Relaxed structures from a DFT study of interstitial H at the (011) twin boundary in monoclinic HfO2

They can include metastable forms and reference structures, such as a clean host or a free molecule. Learned potentials proposed many of the starting structures, and made any amorphous part.

A periodic cell (HHf108O216, charge +1), relaxed in r2SCAN:
325
Lattice="9.3556 -7.3571 0 5.9847 7.3571 0 -0.0218 0.1695 32.8333" pbc="T T T"
O 6.642 -4.269 0.199
O 11.757 -4.268 0.197
O 7.515 3.089 0.196
O 4.443 -0.771 0.319
O 9.556 -0.772 0.319
O 14.67 -0.771 0.318
Hf 3.433 1.227 0.343
Hf 8.545 1.227 0.341
Hf 13.66 1.226 0.342
O 9.142 -4.488 0.405
Hf 8.349 -2.565 0.415
O 4.901 2.869 0.405
O 10.013 2.869 0.404
Hf 4.107 4.792 0.414
Hf 9.221 4.792 0.413
O 1.558 0.787 0.968
O 6.671 0.786 0.967
O 11.785 0.785 0.965
O 7.223 -1.787 1.855
O 12.337 -1.788 1.854
O 8.095 5.57 1.853
O 8.545 -6.237 2.167
Hf 10.294 -4.832 2.203
O 4.489 -2.723 2.189
O 9.602 -2.725 2.19
O 4.302 1.121 2.168
O 9.416 1.12 2.165
Hf 6.051 2.525 2.202
Hf 11.167 2.525 2.199
O 5.36 4.632 2.19
Hf 5.6 -0.695 2.392
Hf 10.714 -0.696 2.39
Hf 6.472 6.662 2.392
O 6.908 -4.251 3.057
O 2.665 3.106 3.06
O 7.779 3.106 3.057
O 1.47 0.8 3.433
O 6.585 0.799 3.431
O 11.698 0.8 3.429
Hf 8.056 -2.616 3.701
Hf 13.17 -2.616 3.699
Hf 8.928 4.742 3.698
O 3.983 -0.687 3.942
O 9.096 -0.689 3.94
O 14.21 -0.689 3.942
O 9.192 -4.47 4.109
Hf 3.337 1.345 4.09
Hf 8.453 1.344 4.082
Hf 13.566 1.344 4.086
O 4.95 2.887 4.109
O 10.063 2.888 4.105
O 6.281 -1.728 4.216
O 11.396 -1.728 4.213
O 7.154 5.63 4.212
O 3.578 -2.551 5.736
O 8.69 -2.551 5.74
O 2.267 2.105 5.663
O 7.376 2.103 5.657
O 12.495 2.106 5.656
O 4.448 4.802 5.739
Hf 5.176 -1.06 5.794
Hf 10.294 -1.063 5.791
Hf 6.053 6.295 5.792
O 8.756 -6.383 5.894
O 4.514 0.976 5.897
O 9.626 0.976 5.889
Hf 10.705 2.936 6.149
Hf 9.831 -4.424 6.157
Hf 5.587 2.935 6.157
O 1.808 -0.471 6.712
O 6.917 -0.47 6.715
O 12.032 -0.474 6.715
O 5.861 -2.827 6.78
O 10.977 -2.828 6.777
O 6.737 4.529 6.772
Hf 2.944 1.1 7.405
Hf 8.053 1.101 7.383
Hf 13.174 1.096 7.396
O 8.266 -4.317 7.656
Hf 7.628 -2.272 7.663
Hf 12.747 -2.277 7.656
O 4.027 3.037 7.661
O 9.144 3.044 7.654
Hf 8.502 5.089 7.66
O 4.082 -0.779 7.79
O 9.195 -0.78 7.783
O 14.309 -0.788 7.782
O 10.539 -5.371 7.972
O 6.304 1.998 7.979
O 11.414 1.986 7.96
O 11.608 -1.642 9.248
O 7.357 5.723 9.246
O 6.488 -1.632 9.253
O 13.81 1.142 9.436
O 8.707 1.153 9.427
Hf 9.391 -4.733 9.533
O 3.6 1.147 9.451
Hf 5.156 2.628 9.543
Hf 10.296 2.644 9.517
O 3.652 -2.678 9.557
O 8.762 -2.687 9.556
O 4.519 4.666 9.562
Hf 9.861 -0.762 9.789
Hf 4.732 -0.744 9.809
Hf 5.594 6.61 9.8
O 6.056 -4.169 10.432
O 11.153 -4.176 10.444
O 0.745 0.826 10.501
O 5.894 0.828 10.508
O 10.972 0.832 10.494
O 6.922 3.185 10.46
Hf 7.191 -2.577 11.047
Hf 12.297 -2.582 11.044
Hf 8.061 4.788 11.039
O 3.148 -0.626 11.328
O 8.282 -0.626 11.299
O 13.376 -0.623 11.322
Hf 7.708 1.402 11.291
Hf 2.478 1.413 11.407
Hf 12.717 1.415 11.405
O 8.329 -4.443 11.486
O 4.075 2.922 11.5
O 9.224 2.915 11.468
O 5.405 -1.741 11.572
O 10.516 -1.745 11.561
O 6.274 5.617 11.555
H 5.954 1.062 12.914
O 6.373 1.955 12.945
O 10.737 -5.287 13.009
O 11.603 2.075 12.995
O 7.817 -2.509 13.112
O 12.903 -2.514 13.125
Hf 4.284 -1.027 13.132
Hf 9.431 -0.987 13.12
O 8.686 4.801 13.114
Hf 5.184 6.361 13.114
O 3.681 1.034 13.281
O 13.903 1.038 13.276
O 8.737 1.056 13.258
Hf 8.963 -4.385 13.507
Hf 4.595 3.029 13.546
Hf 9.834 2.957 13.509
O 1.064 -0.468 13.796
O 6.154 -0.399 13.805
O 11.282 -0.437 13.805
O 5.872 4.559 14.1
O 4.999 -2.759 14.158
O 10.101 -2.749 14.151
Hf 2.04 1.028 14.828
Hf 12.292 1.051 14.819
O 7.407 -4.271 15.017
Hf 6.728 -2.174 15.01
Hf 7.216 1.045 14.953
O 8.257 3.049 15.027
O 3.14 3.089 15.04
Hf 7.564 5.175 15.033
Hf 11.798 -2.145 15.055
O 3.342 -0.787 15.056
O 8.478 -0.764 15.063
O 13.586 -0.783 15.052
O 5.541 2.145 15.346
O 9.781 -5.222 15.358
O 10.654 2.137 15.352
O 0.984 -0.425 16.249
O 6.116 -0.427 16.267
O 11.218 -0.416 16.261
Hf 8.654 -4.45 16.799
O 7.877 -2.52 16.817
O 12.998 -2.522 16.829
Hf 4.422 2.906 16.809
Hf 9.554 2.927 16.805
O 8.747 4.835 16.809
Hf 4.223 -0.877 16.879
Hf 9.351 -0.886 16.905
Hf 14.449 -0.87 16.884
O 3.219 1.118 16.888
O 8.322 1.123 16.893
O 13.44 1.124 16.886
O 5.26 -2.739 17.006
O 10.394 -2.727 16.987
O 6.15 4.625 16.968
O 9.805 -5.244 18.265
O 5.568 2.112 18.268
O 10.673 2.108 18.269
Hf 6.635 -2.376 18.562
Hf 11.759 -2.378 18.569
O 3.049 -0.863 18.628
O 8.158 -0.857 18.638
O 13.271 -0.853 18.637
Hf 7.508 4.978 18.553
O 7.402 -4.348 18.686
O 3.163 3.006 18.688
O 8.28 3.011 18.683
Hf 2.071 1.038 18.794
Hf 7.182 1.036 18.817
Hf 12.299 1.041 18.797
O 10.768 -0.551 18.977
O 5.666 -0.546 18.997
O 6.535 6.809 18.982
O 5.051 -2.929 19.771
O 10.164 -2.927 19.764
O 5.915 4.431 19.752
Hf 8.952 -4.499 20.145
Hf 4.707 2.86 20.149
Hf 9.821 2.86 20.149
O 3.602 0.967 20.345
O 13.83 0.97 20.346
O 8.715 0.968 20.353
Hf 4.224 -1.086 20.459
Hf 9.34 -1.086 20.461
Hf 5.1 6.275 20.457
O 10.583 -5.669 20.646
O 7.783 -2.529 20.552
O 12.896 -2.529 20.551
O 11.453 1.686 20.648
O 8.65 4.828 20.55
O 6.34 1.694 20.654
O 5.528 -1.429 21.972
O 10.644 -1.429 21.971
O 6.399 5.924 21.969
O 8.281 -4.493 22.15
Hf 2.466 1.405 22.247
Hf 12.694 1.405 22.248
O 4.038 2.865 22.15
O 9.152 2.866 22.152
O 3.143 -0.611 22.342
O 8.258 -0.612 22.344
O 13.371 -0.611 22.34
Hf 7.583 1.405 22.255
Hf 7.141 -2.569 22.568
Hf 12.255 -2.569 22.57
Hf 8.013 4.788 22.569
O 5.898 -4.118 22.957
O 11.012 -4.117 22.957
O 6.77 3.24 22.96
O 0.826 0.866 23.36
O 5.941 0.866 23.365
O 11.053 0.866 23.363
Hf 4.71 -0.682 23.806
Hf 9.825 -0.682 23.807
Hf 5.581 6.675 23.806
O 3.604 -2.638 24.021
O 8.718 -2.639 24.02
O 4.476 4.718 24.02
Hf 9.383 -4.666 24.113
Hf 5.141 2.691 24.115
Hf 10.255 2.692 24.114
O 3.577 1.235 24.211
O 8.691 1.235 24.212
O 13.804 1.235 24.211
O 6.35 -1.785 24.382
O 11.464 -1.786 24.382
O 7.222 5.574 24.381
O 10.633 -5.058 25.657
O 6.391 2.3 25.658
O 11.505 2.301 25.658
O 4.046 -0.716 25.827
O 9.16 -0.716 25.826
O 14.273 -0.716 25.826
Hf 7.598 -2.176 25.942
Hf 12.712 -2.176 25.943
Hf 8.469 5.181 25.942
O 8.266 -4.203 26.021
O 4.024 3.154 26.021
O 9.137 3.154 26.022
Hf 2.914 1.195 26.246
Hf 8.027 1.195 26.247
Hf 13.141 1.195 26.246
O 1.683 -0.351 26.678
O 6.796 -0.351 26.678
O 11.91 -0.351 26.678
O 5.967 -2.724 27.083
O 11.08 -2.725 27.082
O 6.838 4.633 27.082
Hf 9.839 -4.274 27.484
Hf 5.597 3.083 27.485
Hf 10.711 3.083 27.485
O 8.725 -6.232 27.699
O 4.483 1.126 27.7
O 9.597 1.126 27.7
Hf 5.159 -0.889 27.809
Hf 10.273 -0.89 27.809
Hf 6.031 6.468 27.808
O 3.586 -2.344 27.89
O 8.699 -2.344 27.89
O 4.457 5.013 27.89
O 2.099 1.944 28.067
O 7.212 1.943 28.067
O 12.325 1.944 28.067
O 6.4 -1.175 29.393
O 11.514 -1.176 29.392
O 7.271 6.182 29.392
O 9.197 -4.31 29.487
O 4.955 3.047 29.488
O 10.069 3.047 29.488
Hf 7.641 -5.756 29.595
Hf 3.399 1.601 29.595
Hf 8.513 1.601 29.595
O 4.027 -0.451 29.698
O 9.141 -0.451 29.698
O 14.254 -0.451 29.697
Hf 8.029 -2.344 29.907
Hf 13.143 -2.344 29.907
Hf 8.901 5.013 29.907
O 6.813 -3.912 30.267
O 11.926 -3.912 30.267
O 7.684 3.445 30.266
O 1.954 1.063 31.046
O 7.069 1.063 31.047
O 12.182 1.063 31.045
Hf 5.554 -0.52 31.256
Hf 10.668 -0.52 31.256
Hf 6.426 6.837 31.255
O 8.818 -5.975 31.413
O 4.466 -2.497 31.359
O 9.579 -2.497 31.359
O 4.576 1.382 31.413
O 9.69 1.382 31.413
O 5.337 4.86 31.359
Hf 10.353 -4.464 31.496
Hf 6.111 2.893 31.495
Hf 11.225 2.893 31.495
O 7.183 -1.591 31.774
O 12.296 -1.59 31.773
O 8.054 5.767 31.773

A periodic cell (HHf108O216, charge +1), relaxed in r2SCAN:
325
Lattice="9.3556 -7.3571 0 5.9847 7.3571 0 -0.0218 0.1695 32.8333" pbc="T T T"
O 6.648 -4.221 0.184
O 11.761 -4.221 0.184
O 7.519 3.135 0.185
O 4.439 -0.728 0.314
O 9.553 -0.728 0.314
O 14.666 -0.728 0.314
Hf 3.429 1.271 0.339
Hf 8.543 1.271 0.339
Hf 13.656 1.271 0.339
O 9.143 -4.445 0.402
Hf 3.23 -2.524 0.41
Hf 8.343 -2.524 0.41
O 4.901 2.912 0.402
O 10.015 2.912 0.402
Hf 4.1 4.833 0.41
O 1.554 0.834 0.962
O 6.667 0.834 0.962
O 11.781 0.834 0.962
O 7.215 -1.745 1.849
O 12.328 -1.745 1.849
O 8.086 5.612 1.848
O 8.537 -6.196 2.164
Hf 10.283 -4.79 2.204
O 4.479 -2.682 2.187
O 9.593 -2.682 2.188
O 4.295 1.162 2.164
O 9.409 1.162 2.165
Hf 6.042 2.567 2.204
Hf 11.155 2.567 2.204
O 5.35 4.676 2.187
Hf 5.592 -0.654 2.389
Hf 10.705 -0.654 2.389
Hf 6.463 6.703 2.388
O 6.9 -4.211 3.053
O 2.657 3.147 3.053
O 7.771 3.147 3.054
O 1.462 0.84 3.428
O 6.575 0.84 3.428
O 11.689 0.84 3.428
Hf 8.046 -2.574 3.698
Hf 13.159 -2.574 3.697
Hf 8.918 4.784 3.697
O 3.973 -0.646 3.938
O 9.086 -0.647 3.938
O 14.199 -0.648 3.939
O 9.182 -4.43 4.106
Hf 3.328 1.385 4.085
Hf 8.441 1.386 4.086
Hf 13.555 1.385 4.085
O 4.941 2.928 4.104
O 10.054 2.928 4.104
O 6.272 -1.687 4.21
O 11.385 -1.687 4.211
O 7.143 5.67 4.209
O 3.567 -2.512 5.733
O 8.679 -2.512 5.736
O 2.254 2.148 5.655
O 7.367 2.146 5.657
O 12.481 2.146 5.655
O 4.435 4.843 5.735
Hf 5.169 -1.02 5.791
Hf 10.279 -1.021 5.791
Hf 6.038 6.334 5.789
O 8.742 -6.343 5.893
O 4.501 1.017 5.891
O 9.615 1.016 5.891
Hf 9.818 -4.384 6.154
Hf 5.577 2.974 6.153
Hf 10.692 2.975 6.153
O 1.793 -0.431 6.708
O 6.909 -0.43 6.711
O 12.018 -0.434 6.715
O 5.851 -2.786 6.775
O 10.963 -2.788 6.774
O 6.723 4.569 6.77
Hf 2.929 1.139 7.395
Hf 8.047 1.141 7.399
Hf 13.155 1.137 7.396
O 8.253 -4.274 7.655
Hf 7.616 -2.228 7.661
Hf 12.726 -2.236 7.66
O 4.015 3.082 7.657
O 9.127 3.082 7.654
Hf 8.49 5.127 7.653
O 14.295 -0.753 7.78
O 4.073 -0.744 7.778
O 9.186 -0.741 7.784
O 10.525 -5.329 7.965
O 6.286 2.027 7.967
O 11.398 2.028 7.964
O 7.349 5.764 9.242
O 6.485 -1.585 9.251
O 11.594 -1.602 9.254
O 3.575 1.179 9.429
O 8.687 1.189 9.438
O 13.798 1.18 9.43
Hf 9.373 -4.688 9.523
O 3.645 -2.642 9.549
Hf 5.148 2.662 9.529
Hf 10.261 2.667 9.529
O 8.751 -2.643 9.559
O 4.508 4.705 9.571
Hf 4.723 -0.704 9.794
Hf 9.831 -0.704 9.8
Hf 5.581 6.641 9.79
O 6.04 -4.129 10.439
O 11.137 -4.137 10.437
O 6.906 3.233 10.445
O 0.725 0.863 10.486
O 5.856 0.872 10.506
O 10.97 0.869 10.494
Hf 12.289 -2.55 11.044
Hf 7.19 -2.535 11.048
Hf 8.075 4.826 11.026
O 3.151 -0.585 11.317
O 8.272 -0.573 11.326
O 13.372 -0.582 11.321
Hf 2.451 1.435 11.374
Hf 7.599 1.462 11.4
Hf 12.703 1.463 11.4
O 8.323 -4.406 11.48
O 4.054 2.919 11.47
O 9.201 2.954 11.476
O 5.398 -1.709 11.556
O 10.519 -1.705 11.562
O 6.289 5.67 11.566
O 10.731 -5.265 12.998
O 11.604 2.111 13.002
O 6.479 2.169 12.998
O 7.839 -2.476 13.109
O 12.999 -2.521 13.129
Hf 4.324 -0.983 13.118
Hf 9.444 -0.948 13.122
O 8.687 4.863 13.111
Hf 5.175 6.428 13.091
O 3.652 1.048 13.282
O 8.778 1.095 13.284
O 13.907 1.076 13.275
H 6.641 4.031 13.422
Hf 8.965 -4.334 13.501
Hf 4.593 2.895 13.484
Hf 9.834 3.014 13.506
O 6.184 -0.392 13.79
O 11.338 -0.424 13.792
O 1.044 -0.436 13.864
O 6.023 4.526 14.005
O 5.013 -2.716 14.143
O 10.134 -2.716 14.137
Hf 2.032 1.087 14.841
Hf 7.173 1.093 14.826
Hf 12.292 1.086 14.818
O 7.417 -4.225 15.019
Hf 6.731 -2.122 15.025
Hf 11.835 -2.129 15.045
O 13.667 -0.8 15.049
O 3.142 3.106 15.034
O 8.293 3.159 15.05
O 3.375 -0.741 15.084
O 8.492 -0.724 15.053
Hf 7.657 5.301 15.159
O 5.53 2.185 15.341
O 9.785 -5.163 15.351
O 10.674 2.177 15.354
O 11.253 -0.378 16.244
O 6.138 -0.349 16.246
O 1.041 -0.301 16.315
Hf 8.659 -4.401 16.791
O 7.918 -2.466 16.822
O 13.048 -2.491 16.839
Hf 4.404 2.921 16.799
Hf 9.551 2.948 16.796
Hf 4.289 -0.809 16.924
Hf 9.363 -0.822 16.882
Hf 14.48 -0.804 16.905
O 3.243 1.165 16.901
O 8.353 1.171 16.887
O 13.455 1.162 16.87
O 6.243 4.732 16.886
O 8.828 4.898 16.873
O 5.332 -2.67 16.969
O 10.431 -2.677 16.967
O 9.806 -5.196 18.26
O 5.585 2.179 18.253
O 10.689 2.161 18.266
Hf 6.662 -2.331 18.559
Hf 11.767 -2.332 18.553
O 8.164 -0.803 18.631
O 13.277 -0.803 18.631
Hf 7.537 5.034 18.576
O 7.408 -4.306 18.678
O 3.047 -0.797 18.651
O 3.159 3.047 18.691
O 8.282 3.055 18.683
Hf 2.07 1.088 18.79
Hf 7.204 1.096 18.785
Hf 12.307 1.088 18.795
O 5.651 -0.497 18.943
O 10.78 -0.501 18.968
O 6.53 6.853 18.979
O 10.169 -2.878 19.749
O 5.915 4.483 19.721
O 5.055 -2.873 19.751
Hf 8.961 -4.451 20.14
Hf 4.713 2.905 20.142
Hf 9.835 2.907 20.143
O 3.614 1.021 20.347
O 8.727 1.019 20.34
O 13.836 1.016 20.344
Hf 9.35 -1.035 20.45
O 7.792 -2.482 20.544
O 12.905 -2.482 20.547
Hf 4.233 -1.032 20.455
O 8.657 4.876 20.544
Hf 5.1 6.321 20.455
O 10.588 -5.625 20.642
O 6.348 1.735 20.637
O 11.462 1.734 20.643
O 5.54 -1.38 21.961
O 10.65 -1.383 21.962
O 6.403 5.963 21.961
O 8.287 -4.444 22.143
O 4.046 2.915 22.144
O 9.158 2.914 22.143
Hf 2.475 1.452 22.243
Hf 7.587 1.452 22.241
Hf 12.702 1.453 22.246
O 3.15 -0.567 22.334
O 8.265 -0.564 22.333
O 13.376 -0.564 22.337
Hf 7.149 -2.522 22.563
Hf 12.261 -2.523 22.564
Hf 8.019 4.833 22.567
O 5.904 -4.069 22.95
O 11.017 -4.072 22.95
O 6.775 3.285 22.95
O 0.831 0.91 23.352
O 5.945 0.913 23.354
O 11.059 0.913 23.356
Hf 4.717 -0.636 23.801
Hf 9.829 -0.635 23.8
Hf 5.587 6.72 23.802
O 3.611 -2.592 24.015
O 8.724 -2.593 24.013
O 4.481 4.765 24.015
Hf 9.389 -4.62 24.108
Hf 5.146 2.737 24.108
Hf 10.26 2.737 24.109
O 3.583 1.281 24.203
O 8.696 1.282 24.203
O 13.81 1.282 24.205
O 6.356 -1.738 24.374
O 11.468 -1.739 24.375
O 7.227 5.617 24.374
O 10.637 -5.012 25.65
O 6.395 2.345 25.651
O 11.509 2.346 25.651
O 4.049 -0.67 25.819
O 9.162 -0.67 25.818
O 14.276 -0.67 25.819
Hf 7.601 -2.13 25.938
Hf 12.714 -2.131 25.938
Hf 8.473 5.227 25.939
O 8.27 -4.157 26.014
O 4.027 3.199 26.015
O 9.141 3.199 26.015
Hf 2.917 1.24 26.241
Hf 8.03 1.24 26.24
Hf 13.144 1.24 26.241
O 1.685 -0.306 26.672
O 6.799 -0.306 26.672
O 11.913 -0.306 26.672
O 5.968 -2.679 27.075
O 11.082 -2.679 27.076
O 6.84 4.678 27.076
Hf 9.841 -4.229 27.48
Hf 5.599 3.128 27.48
Hf 10.712 3.128 27.48
O 8.727 -6.187 27.693
O 4.485 1.171 27.693
O 9.598 1.171 27.693
Hf 5.161 -0.844 27.804
Hf 10.274 -0.844 27.804
Hf 6.032 6.513 27.804
O 3.587 -2.298 27.884
O 8.701 -2.298 27.884
O 4.459 5.059 27.884
O 2.1 1.988 28.059
O 7.214 1.988 28.059
O 12.327 1.988 28.06
O 6.4 -1.131 29.387
O 11.513 -1.131 29.387
O 7.271 6.226 29.387
O 9.196 -4.266 29.481
O 4.954 3.092 29.481
O 10.068 3.092 29.481
Hf 7.64 -5.711 29.591
Hf 3.398 1.646 29.591
Hf 8.511 1.646 29.59
O 4.027 -0.406 29.692
O 9.14 -0.406 29.692
O 14.254 -0.406 29.692
Hf 8.028 -2.299 29.902
Hf 13.141 -2.299 29.902
Hf 8.899 5.058 29.902
O 6.81 -3.867 30.258
O 11.924 -3.867 30.257
O 7.682 3.49 30.258
O 1.952 1.108 31.038
O 7.065 1.108 31.038
O 12.179 1.108 31.038
Hf 5.551 -0.475 31.252
Hf 10.665 -0.476 31.252
Hf 6.422 6.881 31.252
O 8.815 -5.93 31.409
O 4.463 -2.454 31.354
O 9.576 -2.454 31.354
O 4.573 1.427 31.409
O 9.687 1.427 31.409
O 5.334 4.904 31.354
Hf 10.353 -4.419 31.492
Hf 6.11 2.938 31.492
Hf 11.224 2.938 31.492
O 7.181 -1.545 31.767
O 12.295 -1.545 31.767
O 8.053 5.812 31.767
